DFT results

Sn₃Se₄S₂ in P1̄ was studied in r2SCAN+D3(BJ) (remark: doubtful: it includes the strain energy of another functional's geometry), where its energy of mixing from SnS2 and SnSe2 in the P-3m1 structure equals 3.549 meV/atom.